Calculated properties

At the r²SCAN level, Cd on Si's site at the perfect 60° dislocation in Si [Fd-3m] (Burgers vector 1/2⟨110⟩, line along ⟨110⟩, glide plane (111), core structure: glide set, with a 5/7 ring and its core atoms paired along the line, one defect per 15.4 Å of line) shows a distance from Cd to its nearest atom (at the core, charge -1) of 2.59 Å, a Löwdin charge of Cd (at the core, charge -1) of 1.23 e, a Hirshfeld moment of Cd (at the core, charge -1) of 0.13 μB, a distance of its best site from the core's centre (charge -1) of 3.7 Å and an excess Voronoi volume of its best site in the clean core (charge -1) of 13.2 %.